Computed values

DD-PBE0 on HSE06 geometries run on 4H-SiC, Ag at the Si position (Ag(Si)), 4H polytype, charge 0, spin 3/2, on the hexagonal site of Si, about C3v symmetry, nucleus: Si with 4 C at 1.85 to 1.88 Å, 3.12 Å from the atom with the most spin, mean of 3 alike (remark: the isotropic part lacks core polarization) finished: ²⁹Si isotropic hyperfine coupling constant = 4.16 MHz, b(²⁹Si) (A∥ = a + 2b) = -0.21 MHz
HSE06 run on Si, Co-Ga pair (Coᵢ–Ga(Si)), charge 0, spin 1, about C3v symmetry, nucleus: Si with 4 Si at 2.34 to 2.39 Å and 1 Co at 2.45 Å, 2.45 Å from the atom with the most spin, mean of 3 alike (remark: the isotropic part lacks core polarization) finished: ²⁹Si isotropic hyperfine coupling constant = -6.09 MHz, b(²⁹Si) (A∥ = a + 2b) = 0.71 MHz
HSE06 run on hafnon (HfSiO₄), Y-Y pair (Y(Hf)–Y(Hf)), charge 0, spin 1, about C2h symmetry, nucleus: Si with 4 O at 1.59 to 1.68 Å, 1.68 Å from the atom with the most spin, mean of 2 alike (remark: the isotropic part lacks core polarization) finished: ²⁹Si isotropic hyperfine coupling constant = 14.5 MHz, b(²⁹Si) (A∥ = a + 2b) = -0.61 MHz
PBEsol on HSE06 geometries run on low quartz (SiO₂), Hg at the Si position (Hg(Si)), charge -1, spin 1/2, about C2 symmetry, nucleus: Si with 4 O at 1.60 to 1.62 Å, 6.23 Å from the atom with the most spin, mean of 2 alike (remark: the isotropic part lacks core polarization) finished: ²⁹Si isotropic hyperfine coupling constant = -2.50 MHz, b(²⁹Si) (A∥ = a + 2b) = -0.34 MHz
PBEsol on HSE06 geometries run on beta-Si₃N₄, Ag at the Si position (Ag(Si)), charge 0, spin 3/2, about Cs symmetry, nucleus: Si with 4 N at 1.71 to 1.74 Å, 4.13 Å from the atom with the most spin, mean of 2 alike (remark: the isotropic part lacks core polarization) finished: ²⁹Si isotropic hyperfine coupling constant = 3.31 MHz, b(²⁹Si) (A∥ = a + 2b) = -0.46 MHz
r2SCAN on HSE06 geometries run on Si2N2O (Cmc21), Mn on Si's site, charge 0, spin 3/2, about C1 symmetry, nucleus: Si with 1 O at 1.62 Å and 3 N at 1.72 to 1.73 Å, 3.13 Å from the atom with the most spin (remark: the isotropic part lacks core polarization) finished: ²⁹Si isotropic hyperfine coupling constant = -9.13 MHz, b(²⁹Si) (A∥ = a + 2b) = -0.88 MHz